Computed values

Task: estimate the DFT-PBE result for LiBS₂ in I-42d.
Answer: theoretical band-gap energy 2.51 eV

Task: estimate the hybrid DFT (HSE06) result for Sn₂Ge₆TeSSe₆ in Cm.
Answer: theoretical band-gap energy 1.23 eV